DFT-PBE predicts that Ga3AlPSb3 (space group Cm) has a mean distance from the Sb site to its 4 nearest neighbours of 2.672 Å.
DFT-PBEsol predicts that In4AlSb2As3 (space group C2) has a mean distance from the Sb site to its 4 nearest neighbours of 2.769 Å.
DFT (r2SCAN) gives Ga3SbN4 (space group Cm) a mean distance from the Sb site to its 4 nearest neighbours of 2.233 Å.
DFT-PBE predicts that In8N7Sb (space group Cm) (remark: doubtful: the k-mesh, or the interpolation on it, may be too coarse) has a mean distance from the Sb site to its 4 nearest neighbours of 2.708 Å.
rev-vdW-DF2 gives MnNiSb2S6 (space group C2) a mean distance from the Sb site to its 4 nearest neighbours of 2.711 Å.
DFT-PBEsol gives TaSbO (space group P21/c) a mean distance from the Sb site to its 4 nearest neighbours of 2.892 Å.
DFT (r2SCAN) gives InGa2Sb2As (space group Cm) a mean distance from the Sb site to its 4 nearest neighbours of 2.710 Å.
DFT (r2SCAN) gives GaAlSb2 (space group Cm) a mean distance from the Sb site to its 4 nearest neighbours of 2.668 Å.
DFT-PBE predicts that In4Al2N3Sb3 (space group Cm) has a mean distance from the Sb site to its 4 nearest neighbours of 2.973 Å.
DFT-PBEsol predicts that In2Ga2SbAs3 (space group Pm) has a mean distance from the Sb site to its 4 nearest neighbours of 2.700 Å.
DFT-PBEsol gives Ga2AlSb3 (space group Cm) a mean distance from the Sb site to its 4 nearest neighbours of 2.656 Å.
DFT (r2SCAN) predicts that InGaSbAs (space group Cm) has a mean distance from the Sb site to its 4 nearest neighbours of 2.712 Å.
DFT-PBEsol predicts that In5AlSb4As2 (space group Cm) has a mean distance from the Sb site to its 4 nearest neighbours of 2.783 Å.
DFT-PBEsol gives SbGaAs2 (space group Pm) a mean distance from the Sb site to its 4 nearest neighbours of 2.833 Å.
DFT-PBEsol predicts that InGa5Sb2As4 (space group Pm) has a mean distance from the Sb site to its 4 nearest neighbours of 2.644 Å.
DFT (r2SCAN) gives In2Al3SbAs4 (space group Cm) a mean distance from the Sb site to its 4 nearest neighbours of 2.735 Å.
DFT-PBEsol gives Al2Ga2SbAs3 (space group Pm) a mean distance from the Sb site to its 4 nearest neighbours of 2.612 Å.
DFT-PBEsol predicts that Ga4Al3N4Sb3 (space group Cm) has a mean distance from the Sb site to its 4 nearest neighbours of 2.814 Å.
DFT-PBE predicts that In3Ga4AlSb8 (space group Pm) has a mean distance from the Sb site to its 4 nearest neighbours of 2.762 Å.
DFT-PBE gives In2GaSb3 (space group Cc) a mean distance from the Sb site to its 4 nearest neighbours of 2.814 Å.
DFT-PBE predicts that Ga3InSb4 (space group Cm) has a mean distance from the Sb site to its 4 nearest neighbours of 2.738 Å.
DFT-PBE predicts that Ga5AlSb6 (space group Cm) has a mean distance from the Sb site to its 4 nearest neighbours of 2.693 Å.
DFT-PBE predicts that In2GaAlSb4 (space group Pm) has a mean distance from the Sb site to its 4 nearest neighbours of 2.784 Å.
DFT-PBE gives In3GaSb4 (space group Pm) a mean distance from the Sb site to its 4 nearest neighbours of 2.830 Å.